DFT results

At the r2SCAN level, F on O's site in amorphous InGaZnO4 of low density (4.75 g/cm³) (at an O site originally bonded to Zn at 1.95 Å, Zn at 2.00 Å, Zn at 2.05 Å, In at 2.06 Å) (remark: a learned potential made the glass; not checked against measurements; one site in one model; in a larger cell the conduction band may take its electrons) shows a (+1/-1) CTL below the CBM of -1.13 eV.